Calculated properties

amorphous Ga$_2$O$_3$, O atom (bonded to 3 Ga; 2.45 Å from the defect) at an O vacancy (charge 0; the missing O was bonded to 3 Ga; nearest metals Ga at 1.4 Å, Ga at 1.7 Å, Ga at 2.5 Å, Ga at 3.3 Å and Ga at 3.4 Å) by r2SCAN (remark: such values missed their lab check; a learned potential made the glass) => C_Q(¹⁷O) 6.27 MHz, asymmetry η$_Q$ of the quadrupole coupling tensor 0.69
V_Ge center in the near-interface region of SiO$_2$-on-Si$_{0.75}$Ge$_{0.25}$(001) with Si$_{0.75}$Ge$_{0.25}$ strained in plane to Si, in the Si$_{0.75}$Ge$_{0.25}$, 2.1 Å away from interface 1, site bonded to 1 germanium and 3 silicon atoms by HSE06 (remark: one site in one model; the defect moves or rebonds away from this site; its rebonding leaves an atom further out short of a bond) => R$_{min}$(Si-Si) across the vacancy (charge +1) 2.41 Å, largest atomic Hirshfeld spin population, on Si, charge state +1 0.41 Bohr magnetons
H_i defect in amorphous Sn-Zn oxide, cation ratio Sn:Zn = 1:2, 154-atom model no. 3 by r2SCAN (remark: a learned potential made the glass; the activation energy is too high, to judge by measurements on In-Ga-Zn oxides) => migration energy for long-range transport measured from the global-minimum site, charge state +1 1.18 eV
a-CaMgSi$_2$O$_6$, reaction Si-O + HF → Si-F + H-O of one molecule with one Si-O bond, at one 1.62 Å bond chosen for a low-energy saddle point, where the Si under attack has 4 O neighbours and the leaving O has 1 Si and 2 Mg, its other bonds lying at 110° and 120° to this one by r2SCAN+rVV10 (remark: a learned potential made the glass; other bonds change too) => ZPE correction to the energy of the reactant complex (relative to the isolated molecule and pristine glass) 0.08 eV
a-In-Ga-O (cation ratio In:Ga = 1:5), Ga atom (neighbours O at 1.89, 1.94, 1.97 and 2.04 Å; H at 1.58 Å; nearest metal Ga at 2.96 Å; 1.58 Å from the defect) at interstitial H (charge -1; as H on metal; nearest metals Ga at 1.6 Å, Ga at 1.9 Å, Ga at 2.6 Å, Ga at 2.9 Å and Ga at 3.0 Å) by r2SCAN (remark: such values missed their lab check; a learned potential made the glass; usually not the lowest form at this charge) => nuclear quadrupole coupling constant C_Q of ⁷¹Ga -22.2 MHz, asymmetry η$_Q$ of the quadrupole coupling tensor 0.72
SiH2(NHtBu)2 adsorbed on bare hexagonal La2O3(0001), undissociated, 0.83 molecules/nm² by r2SCAN+rVV10 => shortest bond from adsorbate N to surface La 2.73 Å, shortest bond from adsorbate H to surface La 2.58 Å, shortest bond from adsorbate Si to surface O 1.68 Å, largest change in Si–H bond distance upon adsorption 0.224 Å, largest change in Si–N bond distance upon adsorption 0.084 Å, largest change in C–N bond distance upon adsorption 0.016 Å
a-Ga-Zn-O (cation ratio Ga:Zn = 1:1), Ga atom (bonded to 4 O at 1.83 to 1.88 Å) (the 2nd highest in coupling of 3 such), quenched sample no. 6, free of defects by r2SCAN (remark: such values missed their lab check; a learned potential made the glass) => nuclear quadrupole coupling constant C_Q of ⁷¹Ga -11.1 MHz, asymmetry η$_Q$ of the quadrupole coupling tensor 0.84
hydroxylated monoclinic HfO2(-111), with 2.3 terminal OH and 2.3 bridging OH per nm², C atom (in C8H13HfO; bonded to H, 2 C and Hf; one of 4 alike) of the adsorbed product of the step O-H* + Hf(MeCp)2Me(OMe) → O-Hf(MeCp)Me(OMe)* + MeCpH, coverage 0.76 per nm² by r2SCAN ΔSCF on r2SCAN+rVV10 geometries (remark: not checked against measurements; the product may have lower forms) => core-level C 1s binding-energy shift (relative to C bonded to H, 2 C and Hf in gaseous Hf(MeCp)2Me(OMe), a mean over 4 such atoms) -0.20 eV, initial-state part of the C 1s shift (relative to C bonded to H, 2 C and Hf in gaseous Hf(MeCp)2Me(OMe), a mean over 4 such atoms) 0.56 eV, final-state (screening) part of the C 1s shift (relative to C bonded to H, 2 C and Hf in gaseous Hf(MeCp)2Me(OMe), a mean over 4 such atoms) -0.76 eV
Cu(110) (clean), band of the antisymmetric C-H stretch of CH3 bonded to N (4 modes per cell) at the reacting site after the step SiMe3(NMe2) → SiMe3* + NMe2*, in-plane cell area of 1.1 nm² by r2SCAN+rVV10 (remark: such values missed their lab check in r2SCAN+rVV10; the product may have lower forms) => intensity-weighted band centre (harmonic) 3004 cm^-1, anharmonic wavenumber ν̃_anh (Morse approximation) 2858 cm^-1, ω$_{harm}$ (D in place of H) 2226 cm^-1
amorphous In$_2$O$_3$, O atom (bonded to 4 In; 1.74 Å from the defect) at interstitial H (charge +1; as a hydroxyl; nearest metals In at 2.6 Å, In at 2.6 Å, In at 2.6 Å, In at 2.7 Å and In at 2.8 Å) by r2SCAN (remark: not checked against measurements; a learned potential made the glass; without the cell's charged background, about 0.2 eV higher per unit of positive charge; with the core hole its sign may differ) => initial-state O 1s core-level binding energy shift relative to the O average in the defect-free film 0.52 eV, initial-state chemical shift of the O 1s XPS binding energy from the same atom's defect-free value 0.22 eV
gas-phase reaction Ni(CO)3(CNMe) → Ni(CO)3 + CNMe, CNMe: methyl isocyanide by a collision-limit estimate on r2SCAN-D4//PBE0-D3(BJ) (remark: not checked against measurements) => log10(k∞,max/s⁻¹) at 200 °C 1.2
SiH$_3$(NiPr$_2$) on the clean Ti-terminated TiN(111) surface, undissociated, 1.08 molecules/nm² by r2SCAN+rVV10 (remark: the slab's magnetism is unchecked; the slab's magnetism is probably much exaggerated; at best metastable, as a reacted form is lower in r2SCAN+rVV10) => largest change in C–N bond distance upon adsorption 0.035 Å
amorphous In-Ga oxide (In:Ga = 1:1), O atom (bonded to 2 In and 1 Ga; 2.98 Å from the defect) at interstitial H (charge -1; as H on metal; nearest metals In at 1.8 Å, Ga at 2.9 Å, Ga at 3.0 Å, Ga at 3.2 Å and Ga at 3.3 Å) by HSE06 on r2SCAN geometries (remark: such values missed their lab check; a learned potential made the glass; usually not the lowest form at this charge) => C_Q(¹⁷O) 5.16 MHz
wurtzite CaO with 2 Be for Ca in 16 formula units, one quasi-random cell, stress-free, space group P-1 by HSE06 on r2SCAN+rVV10 geometries (remark: not checked against measurements; the wurtzite cell's phonons weren't tested) => calculated VBM–CBM gap 4.73 eV
GaAs [No. 216], Bi_As substitutional defect at a 90° Shockley partial with As core, Burgers vector 1/6⟨112⟩, line along ⟨110⟩, glide plane (111), core structure: glide set, with the double-period reconstruction, one defect per 16.0 Å of line by HSE06 on r2SCAN geometries (remark: the same calculation in r2SCAN missed its lab check in Si) => binding energy to the dislocation (positive = attractive) at a Fermi level 0.25 eV above the VBM 0.52 eV, binding energy to the dislocation (positive = attractive) at a Fermi level 1.11 eV above the VBM 0.97 eV
macedonite (PbTiO$_3$), substitutional Be on the Ti site by DD-RSH-CAM (remark: a further charge may be stable) => highest stable charge q 0.00 e, q$_{min}$ (lowest stable charge state) -2 e
(Ga, Gd) co-doped layered hexagonal AlN with 16.7% Ga and 16.7% Gd on the cation sites, layers held flat, fully relaxed, single Al$_{32}$Ga$_8$Gd$_8$N$_{48}$ SQS by r2SCAN (remark: not checked against measurements) => energy relative to the wurtzite phase 298.8 meV per formula unit
Al$_2$SiO$_5$-covered GaN(0001), N atom (bonded to 1 H at 1.01 Å and 3 Ga at 1.95 to 1.96 Å; bonded to the added H; 6.4 Å into the GaN from the interface at the N face (000-1) of GaN) at interstitial H (charge +1; 5.4 Å into the GaN from the interface at the N face (000-1) of GaN) in a stack by HSE06 (remark: one small model of the interface) => IAO partial charge on N in the ground state -0.79 e
β-Si$_3$N$_4$(0001) surface with 6.0 NH$_2$ and 6.0 NH groups per nm², Co atom (in C2CoNO3; bonded to N and 2 C, and to N of the surface) of the adsorbed product of the step Co(CO)3(NO) → Co(CO)2(NO)* + CO, θ = 0.67 nm⁻² by r2SCAN ΔSCF on r2SCAN+rVV10 geometries (remark: not checked against measurements; the product may have lower forms; less sure, as electrons probably drifted into a level that the hole pulls down; less sure for a transition metal in a compound) => ΔBE(Co 2p3/2) vs. Co bonded to N and 3 C in Co(CO)$_3$(NO)(g) -3.14 eV, cobalt 2p3/2 shift, final-state (screening) part, relative to Co bonded to N and 3 C in gaseous Co(CO)$_3$(NO) -0.92 eV
Ge(111) terminated with one H per outermost Ge atom, etch step (*Ge)SiBr3 + Br(g) → *Ge• + SiBr4(g) (Br• breaking the last Si-Ge back bond, from the Si side), surface area of 1.25 nm² per cell by HSE06-D3(BJ)//r2SCAN+rVV10 (remark: this method missed its lab check on barriers; a barrierless path may exist; its electronic state is in doubt; semilocal DFT tends to lower or remove radicals' barriers) => reverse barrier from the adsorbed products 0.99 eV, highest overall barrier between any state and a later state, with the desorption step counted 0.56 eV
cubic Y2O3 [Ia-3], F on O's site next to a vacancy of Y, charge -1, spin 1/2, on the Y site with 6 O at a mean 2.28 Å, about C1 symmetry, nucleus: Y with 6 O at 2.23 to 2.32 Å, 2.3 Å from the atom with the most spin by DD-PBE0 on HSE06 geometries (remark: this charge is never the stable one) => Voronoi spin population of the atom -0.006 electrons
amorphous In-Ga-Zn oxide (In:Ga:Zn = 2:3:1), O atom (bonded to 3 In and 1 Ga; 3.89 Å from the defect) at an O vacancy holding one H (charge +1; as H on metal; the missing O was bonded to 2 In and 2 Ga; nearest metals In at 2.1 Å, Ga at 2.2 Å, Ga at 2.4 Å, In at 2.5 Å and Zn at 2.9 Å) by LAK on r2SCAN geometries (remark: such values missed their lab check; a learned potential made the glass; the sign means little, as η is near 1) => C_Q(¹⁷O) -2.40 MHz
thermal atomic layer deposition of Rh on Rh(211) using (MeCp)Rh(chd) followed by N$_2$H$_4$, doses: 10 Pa for 2 s then 100 Pa for 10 s, with 5 s purges, chd: 1,3-cyclohexadiene by a mean-field microkinetic model on optB88-vdW//rev-vdW-DF2 (worse than guessing on published processes) (remark: this model missed its lab check; every site acts as a step edge in the model; the precursor already loosens a ligand as it lands; the model has no sink for the precursor's carbon, so any that stays limits growth; unlimited, CVD-like growth from an endless supply of gas, with solid C favoured) => net GPC (Rh, 100 °C) 1200 atoms/nm², net GPC (Rh, 300 °C) 84 atoms/nm², net GPC (Rh, 400 °C) 130 atoms/nm²
C [No. 227], decohesion at a (111) layer of interstitial hydrogen atoms, H areal density 9.12 nm⁻², i.e. 1 per 2 in-plane primitive cells, uncharged cell, interlayer spacing 1.54 Å at the cut by r2SCAN (remark: the guests' form in the crystal is probably only metastable) => unrelaxed E$_{sep}$ (opening δ = 0.25 Å) 0.610 J/m², unrelaxed E$_{sep}$ (opening δ = 0.4 Å) 1.213 J/m², unrelaxed E$_{sep}$ (opening δ = 0.45 Å) 1.418 J/m², unrelaxed E$_{sep}$ (opening δ = 0.65 Å) 2.212 J/m², unrelaxed E$_{sep}$ (opening δ = 0.9 Å) 3.035 J/m², unrelaxed E$_{sep}$ (opening δ = 1.4 Å) 3.725 J/m²
amorphous ZrO2 on amorphous Al2O3, O atom (bonded to 3 Al at 1.73 to 1.88 Å; 1.8 Å from the defect's centre; 4.8 Å into the amorphous Al2O3 from the interface) at an O vacancy (charge +2; 4.2 Å into the amorphous Al2O3 from the interface) in a stack by r2SCAN ΔSCF on HSE06 geometries (remark: atoms' shifts narrowly missed their lab check; one small model of the interface; includes a wider rearrangement of the stack; includes this model's interface dipole) => O 1s binding energy shift relative to the average inside the defect-free amorphous ZrO$_2$ 1.47 eV
Ga_Si near the Si$_3$N$_4$/Al$_{0.25}$Ga$_{0.75}$N polar-face interfaces, 2.8 Å into the amorphous Si3N4 from interface 2, the N face, (000-1), of Al0.25Ga0.75N against Si3N4, at a site bonded to 4 N by HSE06 (remark: one site in one model; this method missed its lab check) => isotropic 14N hyperfine splitting constant of the atom bearing the most spin density, in the 0 charge state 25.2 MHz
P21/c phase of ZrO$_2$, +1% biaxial strain relative to the polar phase's (101) plane, lowest-energy orientation for this phase by r2SCAN (remark: not checked against measurements) => energy relative to the polar o-phase (Pca2_1) film 74.4 meV per formula unit
single N adatom on 1L-MoSe$_2$ by r2SCAN+rVV10 (remark: this method missed its lab check on barriers; the adatom is metastable, as it's lower once it enters or rearranges the surface; it may sink or react before it hops) => hopping barrier along the easiest diffusion direction 1.587 eV
the aqueous conversion of [TaO(C2H4NO2)2(OH)2]⁻ (pentagonal bipyramidal, singlet, ligand bound by 2 amine N and 2 carboxyl O) to [TaO(C2H4NO2)(C2H5NO2)(OH)3]⁻ (octahedral, singlet, ligand bound by 2 carboxyl O, protonated at amine N), balanced by liquid water; ligand, in any protonation state: glycinate by PBE0-D3(BJ)/SMD//B3LYP-D4 with no outer waters (remark: not checked against measurements) => standard Gibbs free energy change at 25 °C 18.9 kJ mol⁻¹
first reaction intermediate formed when the HF$_2$⁻ ion cleaves the Si-O bond of SiF$_3$-OSi(OH)$_3$ (a model cluster for SiO$_2$) in aqueous solution, 4 further explicit waters, etchant at 1 mol/L, associative path; at this point: adduct by ωB97M-V/SMD//B3LYP-D4 => Wiberg bond order between the central Si and the leaving O 0.69, IAO partial charge of the central Si 2.05 e, intrinsic atomic orbital (IAO) charge of the departing oxygen -1.03 e
α-Al2O3 [R-3c], interstitial Pt, charge +1, spin 1/2, about C1 symmetry, nucleus: O with 4 Al at 1.86 to 1.99 Å, 2.48 Å from the atom with the most spin by r2SCAN on HSE06 geometries (remark: in a test radical the isotropic part was over 25% off the all-electron value) => ¹⁷O isotropic hyperfine coupling constant 9.29 MHz, electron–nuclear dipolar coupling constant T for ¹⁷O (A∥ = A$_{iso}$ + 2T) 1.12 MHz
a-Ga-Zn-O (cation ratio Ga:Zn = 2:1), Ga atom (bonded to 4 O at 1.83 to 1.88 Å) (the lower in coupling of 2 such), quenched sample no. 8, free of defects by r2SCAN (remark: such values missed their lab check; a learned potential made the glass) => nuclear quadrupole coupling constant C_Q of ⁷¹Ga 9.6 MHz, asymmetry η$_Q$ of the quadrupole coupling tensor 0.75